{"compound": "Pb3SeTe2", "space_group": "P-1", "system": "neutral Te interstitial, 24-atom cell, from the pure elements", "method": "HSE06", "remark": "doubtful: it includes the strain energy of another functional's geometry", "defect formation energy [eV]": 2.60}